| Crystal | Symmetry | Case | measured | Method | Result |
|---|---|---|---|---|---|
| InGaAsBi (11-20) surface | R3m, No. 160 | 4.4 Å thick layer | - | r2SCAN meta-GGA | electron affinity χ 3.6 eV |
| face-centered cubic Pd (001) surface | - | 9.9 Å thick layer | Pd (fcc, Fm-3m): mean surface energy = 2.1 J/m² | PET-OMat-S (machine-learned potential) | E_surf 1.5 J m-2 |
| ordered Sn0.5Ge0.5O2 (001) surface | I41/a, No. 88 | 10.7 Å thick layer | - | DFT (PBEsol) | electron affinity χ 6.6 eV |
| ZrNCl | R-3m, No. 166 | atomically thin sheet, 1-layer slab | - | HSE06 hybrid DFT | valence band maximum below the vacuum level 7.3 eV |